DFT results

Q: What does PBEsol give for hcp Ni [P63/mmc] (spins alternating (11-20) planes) (remark: doubtful)?
A: The density of states N(E) averaged over approximately EF ± 0.4 eV is 2.301 states/eV per atom.